Computed values

PbSbO₂Br (Cmcm, orthorhombic) by r²SCAN -> distance to the next valence band 0.05 eV
RbThS2F (P21/m) by r2SCAN+rVV10 -> distance to the next valence band 0.04 eV
RaH₂Cl₄ (Fddd, orthorhombic) by r2SCAN+rVV10 -> distance to the next valence band 0.02 eV
Ba3Sn2As4 (P21/c) by r2SCAN+rVV10 -> distance to the next valence band 0.00 eV
Na4LiCl5 (C2/m) by r²SCAN -> distance to the next valence band 0.00 eV
Tl2Sn2Si2O7 (P-3m1) by r²SCAN -> distance to the next valence band 0.97 eV
Na2ZnBr4 (Pnma) by r2SCAN+rVV10 -> distance to the next valence band 0.00 eV
ordered Cs₀.₇₅K₀.₂₅Br (Cmmm, orthorhombic) by r2SCAN+rVV10 -> distance to the next valence band 0.00 eV